- Fe4BaO7 (P63/m), under uniaxial strain of +1.5% in the [1-100] direction: PBEsol (remark: not the ground state) net magnetization 1.0 Bohr magnetons per atom
- RuAuF6 (R-3): HSE06 net magnetization 0.4 Bohr magnetons per atom